With r²SCAN+rVV10, we obtain for the etch step *AsH + HF(g) → F (on 1 In) + *AsH-H (HF splitting its H-F bond; once the site has reacted with 1 HF) on clean In0.5Ga0.5As(110) surface (simulation cell of 1.46 nm²) (remark: the alloy is an ordered stand-in; the saddle covers only a later part of the step) a As-H distance at the transition state (a bond that the reaction forms) of 1.64 Å, a scissile F–H bond length in the transition structure of 1.37 Å and a lower limit of the transition-state imaginary vibrational frequency of 258 cm⁻¹.